First-principles data

Task: estimate the vdW-DF-cx result for Cd2HgBe2Te5 [R3m].
Answer: hole effective mass (harmonic mean over directions) 0.209 m₀

Q: What does DFT (r2SCAN) give for ordered Mg0.25Zn0.5Cd0.25Te [Pm]?
A: The hole effective mass (harmonic mean over directions) is 0.309 m₀.

Q: What does DFT (PBEsol) give for Li2YScSe4 (lithium yttrium scandium selenide) [P2/m]?
A: The hole effective mass (harmonic mean over directions) is 0.537 m₀, the Hill shear modulus is 30.48 GPa, the E_Hill is 75.40 GPa, the VRH Poisson's ratio is 0.237, the polycrystalline P-wave velocity is 4.398 km/s and the S-wave velocity of the polycrystalline material is 2.583 km/s.

Q: What does mTASK give for SrAl2TeSe3 [Aem2]?
A: The hole effective mass (harmonic mean over directions) is 0.738 m₀.

Q: What does DFT (PBEsol) give for Na2Pb2Se3 (sodium lead selenide) [C2/m]?
A: The hole effective mass (harmonic mean over directions) is 0.318 m₀, the Hill shear modulus is 11.14 GPa, the E_Hill is 28.91 GPa, the VRH Poisson's ratio is 0.297 and the polycrystalline P-wave velocity is 2.736 km/s.

Q: What does TASK give for Na3Cd2Cl7 [I4/mmm] (remark: doubtful)?
A: The hole effective mass (harmonic mean over directions) is 2.760 m₀.

Task: estimate the EV93 result for LuGaNb2O8 [Cm] (remark: doubtful).
Answer: hole effective mass (harmonic mean over directions) 2.691 m₀

Task: estimate the DFT (r2SCAN) result for Ca6SeS5 [C2/m].
Answer: hole effective mass (harmonic mean over directions) 0.510 m₀ and highest zone-center phonon frequency of the computed cell 275.9 cm-1